DFT results

When Al6CoRu4Fe (space group Amm2) is calculated with r2SCAN meta-GGA (remark: not the ground state), the formation energy from the elements is -0.6 eV atom⁻¹.
We ran TM on a germanium-on-vanadium substitution in α-V2Zn3O8 (1 out of 4) (remark: doubtful: the moment doesn't fit the electron count, so bands are partly filled on this k-mesh) and found that its total spin moment per cell is 0.877 μ_B and its maximum atom-resolved spin moment is 0.109 μ_B.
We ran DFT (PBEsol) on a lead-on-indium substitution (site 1 of 4) in Ga4In4P7As (space group Cm) (1 out of 12) (remark: doubtful) and found that its substitution energy E_sub is 1.5 eV.
We ran DFT (PBEsol) on B2 PtAl (space group Pm-3m) and found that its DOS within ~0.2 eV of E_F is 0.336 states/eV per atom and its avg. Fermi velocity v_F is 9.252 10⁵ m/s.
When a (100)-oriented surface of Al3Ga2Mg2 (space group C2/m) (d_slab = 9.5 Å) is calculated with DFT-LDA (remark: doubtful: it includes the strain energy of another functional's geometry), the γ_surf is 0.8 J m-2.
We ran PET-OMat-S (machine-learned potential) on Ru2Cr (space group C2/m) and found that its average volume per atom is 13 Å³/atom.
We ran BEEF-vdW on Mo3B2 (space group P4/mbm) and found that its DOS within ~0.4 eV of E_F is 0.541 states/eV per atom.
We ran MACE-MPA-0 (machine-learned potential) on W5NbTaAl (space group Pm) and found that its B_0 is 278 GPa.
We ran r2SCAN meta-GGA on Zn3CdHg6S4Te6 (space group Pm) and found that its formation energy from the elements is -0.3 eV atom⁻¹.
We ran r2SCAN+SOC on the (101) surface of La4AgAl (space group P4/mmm) (10.9 Å film) and found that its γ_surf is 0.9 J m-2.
When a platinum-on-ruthenium substitution in RuLaBa2O6 (space group R-3) (1 out of 4) is calculated with r2SCAN+rVV10 (remark: not the ground state), the calculated largest eigenvalue gap in the neighborhood of the Fermi level is 0.935 eV and the calculated energy of the lowest unoccupied state relative to the highest occupied state is 0.000 eV.
We ran DFT (PBEsol) on a neutral Cu vacancy (site 1 of 2) in TiCu3S4 (space group I-42m) (32-atom cell) and found that its DOS within ~0.4 eV of E_F is 0.714 states/eV per atom.
We ran HISS on a (100) film of TiMo2Al2 (about 10 Å thick (on the ordered crystal's own axes), with Ge for the outermost Al) and found that its calculated E_gap is 0.0 eV.
When a neutral F vacancy in Cs3RhF6 (space group R-3) (30-atom cell) is calculated with r2SCAN meta-GGA, the total spin moment per cell is 1 μ_B and the maximum atom-resolved spin moment is 0.754 μ_B.
When a neutral silicon vacancy (site 3 of 3) in Ni2VSi3 (space group P-4m2) (cell size N_atoms = 24) is calculated with DFT (PBEsol), the average outward movement of the atoms coordinating the defect site is 0.062 Å and the greatest distance moved by any host atom is 0.118 Å.
We ran r2SCAN+rVV10 on a neutral O vacancy in MnB2GeO6 (space group R-3) (40-atom cell) and found that its total spin moment per cell is 20 μ_B and its maximum atom-resolved spin moment is 4.431 μ_B.
When the (11-20) surface of Ni2CuAl2 (space group R3m) (6.7 Å film) is calculated with HSE06 hybrid DFT, the work function Φ is 4.4 eV.
We ran r2SCAN meta-GGA on Ba3TaN3 (space group Cmcm) and found that its electron band mass is 0.43 m₀.
When the (110) surface of Sr2RuH6 (space group Fm-3m) (10.6 Å film) is calculated with r2SCAN meta-GGA, the γ_surf is 0.8 J m-2.
We ran PBEsol+D3 on MgRbSbBr6 (space group P312) (remark: doubtful) and found that its hole effective mass (harmonic mean over directions) is 7.233 m₀.
We ran DFT (PBEsol) on CsAsF4 (space group C2) (remark: without LO-TO splitting) and found that its maximum zone-center phonon frequency (no LO-TO splitting) is 604 cm⁻¹.
We ran HSE06 hybrid DFT on Sn2NiY6 (space group P-62m) and found that its DOS within ~0.4 eV of E_F is 0.970 states/eV per atom.
We ran r2SCAN meta-GGA on Al4CoRhRu2 (space group R3m) and found that its DOS within ~0.4 eV of E_F is 0.447 states/eV per atom.
We ran DFT (PBEsol) on a neutral N interstitial in CaScS2 (space group R-3m) (28-atom cell) and found that its DOS within ~0.4 eV of E_F is 0.317 states/eV per atom.